DFT results

Task: estimate the r²SCAN result for interstitial Si in Pd2Si [P-62m] (remark: not checked against measurements; the crystal distorts easily, so it may depend on the cell).
Answer: effective formation energy (stoichiometric crystal at 300 °C) 0.54 eV

Q: What does r²SCAN give for interstitial H near the interface of HfO2/SiO2 on Si0.75Ge0.25(001) strained to Si (0.7 Å into the amorphous SiO2 from interface 4, the lower (001) face of Si0.75Ge0.25 against SiO2, bonded to 1 O at charge +1, bonded to 1 Si at charge -1) (remark: one site in one model; one charge is only metastable; the defect moves or rebonds away from this site; not converged with the cell's size; its depth differs with its charge; the same calculation in HSE06 missed its lab check)?
A: The transition level above valence band of Si0.75Ge0.25 (0/-1) is -1.01 eV.

Q: What does transition-state theory on r²SCAN+rVV10 give for the reaction O-H* + MoOCl4 → O-MoOCl3* + HCl at a full inhibitor layer of acetic acid (bound by AcOH + OH* → C2H3O2* + H2O; 5.4 per nm²) on a-Al2O3 (7.2 OH/nm²) (cell footprint 1.11 nm², gas pressure set to 10 Pa) (remark: not checked against measurements; one patch of a glass that a learned potential made; the reference layer relaxed to a lower form; the slab has a lower form; with estimated vibrations)?
A: The Arrhenius activation energy of the reaction from the adsorbed state (400 °C) is 3.02 eV, the log10 of the prefactor of the reaction from the adsorbed state in s⁻¹ (400 °C) is 13.2, the log10 of the rate constant of the reaction from the adsorbed state in s⁻¹ (400 °C) is -9.4, the log10 of the reverse rate constant in s⁻¹ (400 °C) is 1.9, the Arrhenius activation energy of desorption of the gaseous product (400 °C) is 0.24 eV and the log10 of the prefactor of desorption of the gaseous product in s⁻¹ (400 °C) is 14.2.

Q: What does a mean-field microkinetic model on r²SCAN+rVV10//rev-vdW-DF2 (worse than guessing on published processes) give for plasma-free ALD of Rh metal on Rh(111) with [RhCl(CO)2]2 and N2O (doses: 10 Pa for 2 s then 100 Pa for 10 s, with 5 s purges) (remark: this model missed its lab check; the model has no sink for the precursor's carbon, so any that stays limits growth; the slab's lower magnetic state isn't used; no growth of Rh; that may be false, as this functional puts deposition too far uphill)?
A: The net Rh growth per cycle (200 °C) is 0.00 atoms/nm².